Calculated properties

ωB97M(2)//PBE0-D3(BJ) gives the gas-phase reaction GeH2Br2 → GeHBr2 + H a BDE_298 of 334.4 kJ/mol. r²SCAN+rVV10 predicts that a C atom (in a molecule with no bond to the surface; bonded to H, O and 2 C) of intact adsorbed iPrOH on α-cristobalite SiO2(101) with 4.9 single silanols per nm² (coverage 0.61 per nm²) has a C–H bond length of 1.10 Å, a C–O bond length of 1.45 Å, a smallest bonded C–C distance of 1.51 Å, a length of the longest carbon–carbon bond of 1.52 Å and a height above the topmost non-hydrogen atom of the adsorbate-free surface of 2.4 Å.